Computed values

* Co1 Si1 Ti1 (P-62m): revPBE density of states within about 0.2 eV of the Fermi level 0.795 states/eV per atom
* Ti2V2Si3Hf (Pmmm): r²SCAN density of states within about 0.2 eV of the Fermi level 0.691 states/eV per atom
* Nb1 Sc1 Se4 (P-6m2), biaxial ε_∥ = -1.2%, (0001) plane: optB86b-vdW density of states within about 0.2 eV of the Fermi level 0.987 states/eV per atom
* Ag5 Ni1 Sn2 (Pmm2), [100] axis strained uniaxially by +1%: LDA density of states within about 0.2 eV of the Fermi level 0.340 states/eV per atom, uniaxial stress, positive in tension 1.137 GPa
* face-centered cubic Pd, at p = 6 GPa: GGA-PBEsol density of states within about 0.2 eV of the Fermi level 2.074 states/eV per atom, mean Fermi velocity 3.075 10⁵ m/s
* Mo1 Se1 Ta1 Te3, atomically thin sheet, +2% in-plane uniaxial strain perpendicular to the shortest lattice vector, other dimensions fixed: LDA+SOC density of states within about 0.2 eV of the Fermi level 0.718 states/eV per atom
* Co2 Ru1 Si6 (P-3m1): GGA-PBE density of states within about 0.2 eV of the Fermi level 0.370 states/eV per atom
* Au5 Li3 (P3m1): GGA-PBEsol density of states within about 0.2 eV of the Fermi level 0.328 states/eV per atom
* Co3 Fe4 Pt1 (Im-3m): GGA-PBEsol density of states within about 0.2 eV of the Fermi level 1.089 states/eV per atom, spin polarisation near the Fermi level -71.28 %, shear modulus (Hill average) 56.29 GPa, Young's modulus (Hill average) 155.6 GPa, elastic constant C11 234.2 GPa, elastic constant C12 213.6 GPa
* Ti2SiGe (P2/m): GGA-PBE density of states within about 0.2 eV of the Fermi level 0.554 states/eV per atom
* Al1 C4 Ga1 Mn4 (C2/m): WC (remark: not the ground state) density of states within about 0.2 eV of the Fermi level 0.670 states/eV per atom, spin polarisation near the Fermi level -47.08 %, largest spin moment on one atom 2.202 μB
* N2 Ti1 W1 (P-6m2): LDA density of states within about 0.2 eV of the Fermi level 0.227 states/eV per atom, mean Fermi velocity 2.427 10⁵ m/s
* Co1 Pd1 Si1 (Amm2): revPBE density of states within about 0.2 eV of the Fermi level 0.724 states/eV per atom, spin polarisation near the Fermi level -42.55 %, largest spin moment on one atom 0.866 μB
* Mo1 Se2 Ta1 Te2 (P3m1), biaxial ε_∥ = +2.4%, (0001) plane: LDA density of states within about 0.2 eV of the Fermi level 0.531 states/eV per atom
* L10 AuAg: LDA (VWN) density of states within about 0.2 eV of the Fermi level 0.247 states/eV per atom, mean Fermi velocity 11.41 10⁵ m/s
* shandite-type Ni3Sn2S2 (R-3m), +3% biaxial strain in the (11-20) plane, other dimensions held: vdW-DF2 density of states within about 0.2 eV of the Fermi level 0.442 states/eV per atom, energy relative to the unstrained cell 10.81 meV/atom, mean in-plane stress, positive in tension 2.713 GPa
* Au1 Cu1 In4 Sn4 (C2), biaxial ε_∥ = +1.5%, (001) plane: PBE+D3 (remark: doubtful: the k-mesh, or the interpolation on it, may be too coarse) density of states within about 0.2 eV of the Fermi level 0.386 states/eV per atom
* fcc Pt: GGA-PBEsol density of states within about 0.2 eV of the Fermi level 1.791 states/eV per atom, mean Fermi velocity 4.367 10⁵ m/s, shear modulus (Hill average) 66.00 GPa, Young's modulus (Hill average) 184.0 GPa, elastic constant C11 358.2 GPa, elastic constant C12 255.6 GPa; vs lab value: shear modulus = 61 GPa (fcc), Young's modulus = 170 GPa (polycrystal, wire), C11 = 346.7 GPa (cubic, single crystal), C12 = 251 GPa (fcc)
* L12 TaRh3 (Pm-3m): r²SCAN density of states within about 0.2 eV of the Fermi level 0.492 states/eV per atom, mean Fermi velocity 5.554 10⁵ m/s
* HfW2TiSi4 (Pm), +1% biaxial strain in the (001) plane: r²SCAN density of states within about 0.2 eV of the Fermi level 0.252 states/eV per atom
* Ta (Im-3m), at 4.5 GPa: GGA-PBEsol density of states within about 0.2 eV of the Fermi level 1.277 states/eV per atom, mean Fermi velocity 6.272 10⁵ m/s, melting point 3262 K; vs lab value: Ta (bcc, Im-3m) at ambient pressure: melting point = 3020 °C
* Hf2ZrNiSi4 (Pm): LDA density of states within about 0.2 eV of the Fermi level 0.527 states/eV per atom
* C4 Hf2 Nb1 Ti1 (C2/m): r2SCAN+rVV10 density of states within about 0.2 eV of the Fermi level 0.210 states/eV per atom
* Th2Sn3Bi3 (R-3m): r²SCAN (remark: doubtful) density of states within about 0.2 eV of the Fermi level 0.634 states/eV per atom
* MoWCrN3 (P3m1): r²SCAN density of states within about 0.2 eV of the Fermi level 0.702 states/eV per atom
* Ge6 Pb1 Si1 (Amm2), [010] axis strained uniaxially by -0.8%: GGA-PBEsol (remark: doubtful: the k-mesh, or the interpolation on it, may be too coarse) density of states within about 0.2 eV of the Fermi level 0.067 states/eV per atom
* Bi1 I1 (Pm-3m): PBE+D3(BJ) (remark: doubtful) density of states within about 0.2 eV of the Fermi level 0.781 states/eV per atom
* Ge1 Ni3 Pd3 Si2 (P-6), biaxial ε_∥ = -2%, (0001) plane: WC density of states within about 0.2 eV of the Fermi level 0.272 states/eV per atom, mean in-plane stress, positive in tension -3.670 GPa
* Co3 Pd1 (Imm2), [100] axis strained uniaxially by -2%: r²SCAN density of states within about 0.2 eV of the Fermi level 0.791 states/eV per atom, mean Fermi velocity 3.691 10⁵ m/s, spin polarisation near the Fermi level -69.58 %, largest spin moment on one atom 1.928 μB
* Hf1 O2 Ti1 (R-3m), at p = 15 GPa: GGA-PBE density of states within about 0.2 eV of the Fermi level 0.570 states/eV per atom, mean Fermi velocity 4.323 10⁵ m/s
* Al1 Cu2 Ni1 (F-43m): rVV10 density of states within about 0.2 eV of the Fermi level 0.417 states/eV per atom, mean Fermi velocity 7.908 10⁵ m/s
* Co1 Mn1 Ni2 (C2/m): GGA-PBE density of states within about 0.2 eV of the Fermi level 1.061 states/eV per atom, mean Fermi velocity 2.671 10⁵ m/s, spin polarisation near the Fermi level -29.58 %, largest spin moment on one atom 3.075 μB